Calculated properties

LiC₂N₃ (space group Cmcm, No. 63); r2SCAN+D3(BJ); volume 10.9 Å³ per atom
Mo₅W₄Nb (space group P4/mmm, No. 123); r2SCAN; volume 16.0 Å³ per atom
Cu₉MnNb₂ (space group P4/mmm, No. 123); PBEsol (remark: not the ground state); volume 13.0 Å³ per atom
Sr₃SiH₂ (space group Cmcm, No. 63); PET-OMat-S (machine-learned potential); volume 25.5 Å³ per atom
InKFr₂Cl₆ (space group Fm3̄m, No. 225); PBEsol; volume 32.6 Å³ per atom
Fe4MnPdPt4Ni2 (space group P4mm); r2SCAN; volume 13.5 Å³ per atom
Cd₄Hg₂S₃Se₃ (space group P3m1, No. 156), +0.8% (0001) biaxial strain; HSE06; volume 27.7 Å³ per atom
BeCdZnSe3 (space group Imm2); MACE-MPA-0 (machine-learned potential); volume 23.3 Å³ per atom
La4ScSbSe2 (space group P2/m); r2SCAN; volume 31.3 Å³ per atom
InTa₄C₂As (space group P6̄m2, No. 187); MS-B86bl; volume 14.8 Å³ per atom
BiPd₄InSb₂ (space group Cm, No. 8), Cm configuration; r2SCAN; volume 20.9 Å³ per atom
Pd₁₈Ta₂Cd₃Li (space group I4mm, No. 107); PBEsol; volume 15.1 Å³ per atom